Simulation summary

Compound, Symmetry, Case, measured, Theory, Result
WP2 (tungsten diphosphide), "P-6m2, #187", -, WP2 (phase not stated): density = 9.308 g/cm³ (X-ray), GGA-PBEsol, cell parameter a 3.311 Å; cell parameter along the c axis 5.109 Å; calculated density 8.417 g/cm3; avg. NN distance rNN 2.254 Å; ⟨dNN⟩ for P 2.177 Å
BiSbTe3, -, nanosheet, -, GGA-PBE, avg. NN distance rNN 2.966 Å; thickness d from the bottommost to the topmost atom 6.547 Å; cell parameter a 4.353 Å; b-axis lattice constant 10.93 Å; mean separation ⟨d⟩ between antimony and its 3 closest neighbors 2.975 Å; mean separation ⟨d⟩ between bismuth and its 3 closest neighbors 3.028 Å